Computed values

[r²SCAN] Au2Zn(10-10) slab (P-3m1, trigonal): work function Φ = 4.58 eV
[r²SCAN] Co4SiSb2 (P63/mmc), (11-20) surface: work function Φ = 4.65 eV
[r²SCAN] Co2GeSi(10-1) slab (P21, monoclinic), spin polarisation off: work function Φ = 4.98 eV
[r²SCAN] Pr2Tm3Ru2(110) slab (C2/c, monoclinic): work function Φ = 2.68 eV
[r2SCAN+rVV10] InTaS2(0001) slab (P-6m2, hexagonal): work function Φ = 3.65 eV
[r²SCAN] Cr3Si-type Mo3Os(111) slab: work function Φ = 4.23 eV
[r²SCAN] Zr2Sn(010) slab (Pnma, orthorhombic): work function Φ = 4.03 eV
[GGA-PBEsol] Ca2La3Ge3(10-12) slab (P63/mcm, hexagonal): work function Φ = 3.07 eV
[r²SCAN] NaCoGa6 (P4/mmm), (210) surface, no spin: work function Φ = 3.91 eV
[r²SCAN] TaPt5Al(113) slab (P4/mmm, tetragonal): work function Φ = 5.01 eV
[r²SCAN] HfGa2Al (I4/mmm), (100) surface: work function Φ = 4.13 eV
[r²SCAN] Zr2Ir6B(110) slab (Fm-3m, cubic): work function Φ = 4.50 eV
[r2SCAN+rVV10] OsIr2(310) slab (Cmcm, orthorhombic): work function Φ = 5.47 eV
[r²SCAN] TiCoP (Pnma), (101) surface, no spin: work function Φ = 3.82 eV
[r²SCAN] orthorhombic Co2Si(013) slab: work function Φ = 4.83 eV
[r2SCAN+D4] Nb5S2(001) slab (I4/mmm, tetragonal): work function Φ = 4.17 eV
[r²SCAN] SrIr2(111) slab (Fd-3m, cubic): work function Φ = 2.41 eV
[r²SCAN] ScMg2Rh3(10-13) slab (P-3m1, trigonal): work function Φ = 4.12 eV
[r²SCAN] Hf2W3Ru(10-17) slab (R-3m, rhombohedral): work function Φ = 3.92 eV
[r²SCAN] LiCuAl(0001) slab (P-3m1, trigonal): work function Φ = 2.75 eV
[r²SCAN] Hf2Zr3N6 (P-3m1), (0001) surface: work function Φ = 5.52 eV
[r²SCAN] Zr2WOs3 (R-3m), (0001) surface: work function Φ = 3.31 eV
[r²SCAN] NaTiAl2B4(0001) slab (P63/mmc, hexagonal): work function Φ = 2.94 eV
[r²SCAN] TbBeP(11-24) slab (P63/mmc, hexagonal): work function Φ = 3.33 eV
[r2SCAN+rVV10] AsTe5(150) slab (Cmmm, orthorhombic): work function Φ = 4.72 eV
[r2SCAN+rVV10] NaCl-type ErSb(100) slab: work function Φ = 4.18 eV
[r²SCAN] LaZr2N3(0001) slab (P-3m1, trigonal): work function Φ = 3.05 eV
[r²SCAN] W3Ge(001) slab (P4/nmm, tetragonal): work function Φ = 4.51 eV
[r²SCAN] RhSn4(01-12) slab (P3121, trigonal): work function Φ = 4.33 eV
[r²SCAN] orthorhombic Mo2C(110) slab: work function Φ = 3.80 eV [experimental value: Mo2C (phase not stated): work function = 4.74 eV]
[r²SCAN] Pt2Cu(0001) slab (P-3m1, trigonal): work function Φ = 5.66 eV
[r²SCAN] NiPt3Al6(02-21) slab (P-3m1, trigonal), spin polarisation off: work function Φ = 4.43 eV